When HfTiOS [R3m] is calculated with DFT (PBEsol), the mean atomic volume is 12.9 Å^3/atom.
We ran optPBE-vdW on Pt10CuNi [Imm2] (remark: doubtful) and found that its mean atomic volume is 15.4 Å^3/atom.
We ran AM05 on Rb2YBiTe4 [P2/m, monoclinic] and found that its mean atomic volume is 37.8 Å^3/atom.
When Hg3ZnSTe3 [R3m, rhombohedral] ((11-20)-plane biaxial strain: +1.2%) is calculated with HSE06 hybrid DFT, the mean atomic volume is 31.6 Å^3/atom.
We ran HSE12 on Ba5In [P4/mmm, tetragonal] ((100)-plane biaxial strain: +1.2%) and found that its mean atomic volume is 59.9 Å^3/atom.
We ran r2SCAN meta-GGA on PtMn3B2 [Fmm2, orthorhombic] and found that its mean atomic volume is 10.9 Å^3/atom.
When MgCdSc8Zr2 [I4/mmm, tetragonal] is calculated with r²SCAN+D3(BJ), the mean atomic volume is 23.2 Å^3/atom.
When Cu2Ag [Fd-3m, cubic] is calculated with DFT-LDA, the mean atomic volume is 12.9 Å^3/atom.